Computed values

Q: What does DFT-r2SCAN give for Mg2CdO3 (P4/nmm) (on the lattice of Mg2ZnO3)?
A: The mean distance to the nearest neighbour is 2.010 Å and the mean distance from the Cd site to its 6 nearest neighbours is 2.199 Å.

Q: What does PET-OMat-S+D3(BJ) (machine-learned potential) give for Ge1 Mo1 N4 Na2 (I-4, tetragonal)?
A: The volume is 14.0 Å³/atom.

Q: What does DFT-r2SCAN give for In6 Lu1 O2 Sc1 (Fm-3m, cubic)?
A: The energy of formation is -0.40 eV/atom.

Task: estimate the SevenNet-l3i5 (machine-learned potential) result for ordered LaIn0.5Ga1.5Al2 (Amm2, orthorhombic) (uniaxial strain ε = +1.6% along [001]).
Answer: volume 21.7 Å³/atom